Computed values

ZnP2N4 (#82), temperature: 300, mass of: Zn, mass: 24.3 by Boltzmann equation in the hybrid HSE06, with Zn's mass set to 24.3 => share of the lattice thermal conductivity that is tunnelling between modes at 300 K by the Boltzmann equation in HSE06, with one element's mass changed 0.00 %, share of the heat-carrying phonons' scattering that is by four-phonon collisions at 300 K by the Boltzmann equation in HSE06, with one element's mass changed 3.0 %, free path beyond which half of the heat is carried at 300 K by the Boltzmann equation in HSE06, with one element's mass changed 205.6 nm, lattice thermal conductivity along a at 300 K by the Boltzmann equation in HSE06, with one element's mass changed 49.26 W/(m K), lattice thermal conductivity along b at 300 K by the Boltzmann equation in HSE06, with one element's mass changed 49.26 W/(m K), lattice thermal conductivity along c at 300 K by the Boltzmann equation in HSE06, with one element's mass changed 71.24 W/(m K)